Calculated properties

| Formula | Symmetry | Case | Functional | Result |
|---|---|---|---|---|
| Co2In intermetallic | P63/mmc | - | r²SCAN | density 8.935 g/cm³; mean distance to the nearest neighbour 2.554 Å; lattice constant a 4.374 Å; lattice constant c 5.219 Å; mean distance from the In site to its 11 nearest neighbours 2.714 Å |
| Bi1 Ca4 Cl1 Se2 | I4/mmm | - | HSE06 | density 4.126 g/cm³; mean distance to the nearest neighbour 3.044 Å; lattice constant a 6.091 Å; lattice constant c 12.21 Å; mean distance from the Bi site to its 6 nearest neighbours 3.051 Å |
| Ag8Al | C2/m | - | GGA-PBEsol | density 9.958 g/cm³; lattice constant c 4.077 Å; β of the conventional cell 115.4 ° |
| MnPt2Ni8 intermetallic | C2/m | - | GGA-PBEsol | density 12.01 g/cm³; mean distance to the nearest neighbour 2.465 Å; lattice constant a 12.89 Å; lattice constant b 3.587 Å; lattice constant c 5.685 Å; β of the conventional cell 105.8 ° |
| B2 Cu2 S1 Se3 | C2 | C2 configuration, 42% heteroatomic pairs | HSE06 | density 5.345 g/cm³; mean distance to the nearest neighbour 2.094 Å; lattice constant a 7.431 Å; lattice constant b 9.401 Å; lattice constant c 7.431 Å; β of the conventional cell 91.10 ° |
| K2ZnCoH6 | P-3m1 | - | r²SCAN | density 2.710 g/cm³; mean distance to the nearest neighbour 1.892 Å; lattice constant a 5.673 Å; lattice constant c 4.585 Å; mean distance from the Zn site to its 6 nearest neighbours 1.887 Å |
| Au1 H1 Se1 | P-1 | - | rev-vdW-DF2 | density 7.480 g/cm³; mean distance to the nearest neighbour 1.965 Å; lattice constant a 3.869 Å; lattice constant b 3.873 Å; mean distance from the Au site to its 4 nearest neighbours 2.611 Å |
| TaIr2Co | Amm2 | - | r²SCAN | density 18.59 g/cm³; mean distance to the nearest neighbour 2.649 Å; lattice constant a 4.349 Å; lattice constant b 5.457 Å; lattice constant c 9.399 Å; mean distance from the Ta site to its 12 nearest neighbours 2.713 Å |
| TiGeO4 | Cmmm | - | GGA-PBEsol | density 5.143 g/cm³; mean distance to the nearest neighbour 1.912 Å; lattice constant a 6.404 Å; lattice constant b 6.429 Å; lattice constant c 2.894 Å; mean distance from the Ti site to its 6 nearest neighbours 1.948 Å |
| Ru3Ag2Mn7 intermetallic | P3m1 | - | GGA-PBEsol | density 10.19 g/cm³; mean distance to the nearest neighbour 2.461 Å; lattice constant a 2.604 Å; lattice constant c 25.07 Å; mean distance from the Mn site to its 12 nearest neighbours 2.567 Å |
| Ba2Cu2Cd2O5 | C2/m | - | HSE06 | density 6.903 g/cm³; mean distance to the nearest neighbour 2.209 Å; lattice constant a 12.88 Å; lattice constant b 3.627 Å; lattice constant c 7.883 Å; β of the conventional cell 112.5 ° |
| ordered In0.5Ga0.5N | P-3m1 | - | GGA-PBEsol | density 6.760 g/cm³; mean distance to the nearest neighbour 2.068 Å; lattice constant a 3.581 Å; lattice constant c 9.402 Å; mean distance from the Ga site to its 5 nearest neighbours 2.120 Å |